First-principles data

Crystal; Symmetry; Functional; Result
SrLa4Al4TiO15; Cmmm; r2SCAN shifted to the HSE06 gap; "E_onset (direct absorption, α = 1/μm) 4.61 eV; theoretical absorption onset relative to the band gap 0.37 eV; E_onset (direct absorption, α = 10/μm) 5.24 eV; α_direct at λ = 589 nm 0.00 per μm; ideal solar cell efficiency for a 0.5 μm thick absorber with direct absorption only 0.0 %"
SrGa2GeO6; C2/c; r2SCAN with spin–orbit coupling; "valence-band spin splitting Δv 0.00 meV; valence-band spin-splitting coefficient α 0.00 eV Å; conduction-band spin splitting Δc 0.00 meV; linear spin-splitting coefficient of the conduction band 0.00 eV Å"